Calculated properties

Within AM05, a Nb_Pd[0] center in NbRhPtPd (space group I-4m2) (32 atoms per supercell) is found to have a density of states within about 0.4 eV of the Fermi energy of 0.650 states/eV per atom.
Within DFT (PBEsol), a neutral Pt vacancy (site 4 of 5) in Pt5Cu3 (space group P1) (24-atom cell) is found to have a density of states within about 0.4 eV of the Fermi energy of 0.899 states/eV per atom.
A Ge_Al center (next to 9 Al and 3 Cr) in α-Cr5Al8 (1 out of 16) was studied in v2-sregTM (remark: doubtful), where its density of states within about 0.4 eV of the Fermi energy equals 0.663 states/eV per atom, its spin polarisation of the electronic states near the Fermi level equals -16.97 %, its total magnetic moment per cell equals 7.476 μ_B and its maximum local spin moment equals 2.336 μ_B.
Within MGGAC, Bi substituting for Sn in SrMgAlSn2 (space group I-4m2) (1 in 10) is found to have a density of states within about 0.4 eV of the Fermi energy of 0.277 states/eV per atom.
A Va_V[0] center (next to 4 Al, 2 Co and 8 V) in V2CoAl (space group I4/mmm) (32 atoms per supercell) was studied in r2SCAN meta-GGA (remark: doubtful), where its density of states within about 0.4 eV of the Fermi energy equals 0.742 states/eV per atom, its spin polarisation of the electronic states near the Fermi level equals 7.26 %, its total magnetic moment per cell equals 7.555 μ_B and its maximum local spin moment equals 1.000 μ_B.
Within DFT (PBEsol), a K atom occupying a Ti lattice site in C54-TiSi$_2$ (12.5% K doping) is found to have a density of states within about 0.4 eV of the Fermi energy of 0.446 states/eV per atom.
Within HSE06 hybrid DFT, an In_Al center (site 3 of 4) in Ag2Cu3Al2 (space group P3m1) (with 25% indium) is found to have a density of states within about 0.4 eV of the Fermi energy of 0.209 states/eV per atom.
Within r2SCAN meta-GGA, a N_O center (next to 2 Hf and 1 W) in Hf2WTiO8 (space group C2) (1 out of 24) is found to have a density of states within about 0.4 eV of the Fermi energy of 0.266 states/eV per atom, a spin polarisation of the electronic states near the Fermi level of 49.24 %, a total magnetic moment per cell of 2.999 μ_B and a maximum local spin moment of 0.751 μ_B.